URe2B2C (space group Immm, orthorhombic) | time-dependent LDA | TDDFT principal electron energy-loss peak position: 30.6 eV
Li3HS (space group P4/mbm) | time-dependent LDA | TDDFT principal electron energy-loss peak position: 15.9 eV
chromium carbodiimide (Cr2(CN2)3) (space group R-3c, rhombohedral) | time-dependent r²SCAN | TDDFT principal electron energy-loss peak position: 24.9 eV
Li2CS3 (space group C2/c, monoclinic) | time-dependent LDA | TDDFT principal electron energy-loss peak position: 18.3 eV
cesium hexachlorotungstate(IV) (Cs2WCl6) (space group I4/mmm, tetragonal) | time-dependent LDA | TDDFT principal electron energy-loss peak position: 22.8 eV
Li3Cl (space group P63/m, hexagonal) | time-dependent LDA | TDDFT principal electron energy-loss peak position: 7.7 eV
Ru2Ir7C (space group P-6m2, hexagonal) | time-dependent r²SCAN | TDDFT principal electron energy-loss peak position: 33.7 eV
MoRuB3 (space group P63mc, hexagonal) | time-dependent LDA | TDDFT principal electron energy-loss peak position: 26.3 eV